Calculated properties

- MoSe$_{2}$ (molybdenum(IV) selenide), 2D slab, bilayer, one layer rotated by 180°, Se at the hollow site: LDA calculated minimum direct band gap 1.610 eV
- PbBr$_{2}$ (plumbous bromide), 2D slab, 180°-twisted bilayer, Br-on-Pb stacking: HSE06@PBE calculated minimum direct band gap 3.591 eV